DFT results

| Compound | Space group | Theory | Energy relative to the R3m order [meV/atom] |
|---|---|---|---|
| ZnSnN$_{2}$ | P-4m2 | PET-OMAD-S (machine-learned potential) | -97.20 |